Calculated properties

r2SCAN meta-GGA predicts that Mn substituting for Si at the (113) twin boundary in C54 TiSi2 (substituting for Si 0.9 Å from the boundary plane, one solute atom per 0.72 nm², with a the shortest axis and c the longest) (remark: not checked against measurements) has a segregation energy from a substitutional site in bulk TiSi2 (negative if bound) of -1.70 eV.
r2SCAN meta-GGA predicts that cobalt substituted on a Ti site at the CSL interface between C54-type TiSi2(001) and Si-terminated 3C-SiC(111) (one solute in every 0.59 nm², 3:7 surface cells coincident, 10.7° twist, SiC lattice strained by 1.6% and 1%, axes ordered from a (shortest) to c (longest)) (remark: not checked against measurements; an idealized interface, with no sites tried inside the SiC) has a segregation energy from a substitutional site in bulk TiSi2 (negative if bound) (most stable site) of -1.56 eV.